Computed values

HSE06 on r2SCAN+rVV10 geometries gives cubic zinc-blende GaN with 8.33% of the cations substituted by La (stress-free, Ga44La4N48 SQS supercell, one configuration) (remark: this method missed its lab check) a computed band gap (counting any defect levels) of 2.75 eV.

GGA-PBEsol gives tetragonal P42/nmc Hf0.5Zr0.5O2 with Sn substituting 37.5% of the cations (stress-free, Sn12Hf10Zr10O64 SQS supercell, one configuration) (remark: not checked against measurements) a computed band gap (counting any defect levels) of 3.07 eV.

DFT-LDA gives P42/nmc tetragonal ZrO2 containing 3.12% barium and 6.25% tantalum on the metal sites (stress-free, Zr29Ta2BaO64 SQS supercell, one configuration) (remark: not checked against measurements) a computed band gap (counting any defect levels) of 3.77 eV.

HSE06 on r2SCAN+rVV10 geometries gives planar-constrained hexagonal h-AlN with 8.33% of the cations replaced by B (epitaxially strained to the (0001) plane of the wurtzite phase at +3% biaxial strain, single Al44B4N48 SQS) (remark: this method missed its lab check) a computed band gap (counting any defect levels) of 4.55 eV.

DFT-LDA predicts that Sr-substituted ZnO in the rocksalt structure (Sr cation-site fraction 25%) (stress-free, Zn36Sr12O48 SQS supercell, one configuration) (remark: the same calculation in HSE06 missed its lab check) has a computed band gap (counting any defect levels) of 1.56 eV.

GGA-PBEsol predicts that wurtzite GaN doped with 50% Sc on the cation sites ((0001)-oriented film at +1% biaxial strain, single Ga24Sc24N48 special quasirandom structure) (remark: the same calculation in HSE06 missed its lab check) has a computed band gap (counting any defect levels) of 2.45 eV.

DFT-LDA predicts that monoclinic (P21/c) ZrO2 with Al on 6.25% of the cation sites and Ta on 6.25% of the cation sites (stress-free, one quasi-random Zr28Al2Ta2O64 cell) (remark: not checked against measurements) has a computed band gap (counting any defect levels) of 3.45 eV.

HSE predicts that Hf0.5Zr0.5O2 (monoclinic, P21/c) (stress-free, Hf16Zr16O64 SQS supercell, one configuration) has a computed band gap of 5.43 eV.